Computed values

SevenNet-0 (machine-learned potential) predicts that As2LaPd2Sr (11-20) in #164 (4.3-Å-thick slab) has a surface energy of 0.9 J/m2.
DFT (r2SCAN) gives rock-salt lutetium monoselenide a density of states within about 0.4 eV of the Fermi level of 0.425 states/eV per atom.
hybrid DFT (HSE06) gives a neutral Zn vacancy (site 1 of 5) in MgZn5SSe5 in Pm (24-atom cell) (remark: doubtful: the moment doesn't fit the electron count, so bands are partly filled on this k-mesh) a computed widest gap near the Fermi level of 2.166 eV, a computed gap between filled and empty levels of 0.000 eV, a net spin moment of the cell of 1.75 μB and a largest spin moment on one atom of 0.324 μB.
N12 gives a two-dimensional crystal of GaInSe3 in #36 (2 monolayers) a computed band gap of 1.2 eV.
AM05 predicts that a (11-20) film of Ca2Mg2Cu (about 8 Å thick (on the ordered crystal's own axes)) has a density of states within about 0.2 eV of the Fermi level of 0.756 states/eV per atom.
DFT (r2SCAN) predicts that CrIr5Zn3 in #44 has a magnetic moment of 0.1 μB/atom.
PBEsol+D3(BJ) predicts that Ga2InSb3 (110) in #20 (12.0-Å-thick slab) has a work function of 4.2 eV.
OFR2 predicts that Ge substituting for Al in B20 PtAl in P213 (1 in 16) has a density of states within about 0.4 eV of the Fermi level of 0.128 states/eV per atom.